First-principles data

Experimentally, Ta (cubic, Im-3m) at ambient pressure has a = 3.3 Å. DFT-PBEsol gives tantalum [Im3̄m, cubic] (isobaric, 8 GPa hydrostatic pressure) a lattice constant a of 3.241 Å.

r2SCAN+rVV10 predicts that a SrTiO₃-based perovskite alloy with 4 La on the Sr sublattice and 4 Al on the Ti sublattice per 8 formula units (Cc (No. 9), one stress-free SQS cell, pseudocubic setting with a ≤ b ≤ c) (remark: not checked against measurements) has a lattice constant a of 3.827 Å, a lattice constant b of 3.847 Å, a lattice constant c of 3.847 Å, a volume per formula unit of 56.64 Å³, a mean bond angle at the anions that join octahedra of 169.8 degrees and a largest deviation of a cell angle from 90° of 0.2 degrees.

DFT-HSE06 predicts that wurtzite AlN with Ca on 25% of the cation sites and Ge on 25% of the cation sites (stress-free, one quasi-random Al24Ca12Ge12N48 cell) (remark: not checked against measurements) has a lattice constant a of 3.282 Å and a lattice constant c of 5.185 Å.

DFT-PBEsol predicts that polar orthorhombic (Pca21) Hf0.5Zr0.5O2 with Lu on 6.25% of the cation sites and compensating vacancies on 1.56% of the O sites (stress-free, one quasi-random Hf15Zr15Lu2O63 cell) (remark: not checked against measurements) has a lattice constant a of 5.248 Å, a lattice constant b of 5.045 Å and a lattice constant c of 5.079 Å.